Computed values

According to r²SCAN, the TaVSi(001) surface (Pnma, #62) (3.9 Å thick layer) has a specific surface energy of 3.0 J/m².